We ran r2SCAN on Sr₂AsF (space group Cmcm) and found that its volume per atom is 28.9 A^3/atom. When BaAlSn intermetallic (space group P6̄m2) is calculated with r2SCAN+rVV10, the volume per atom is 32.1 A^3/atom.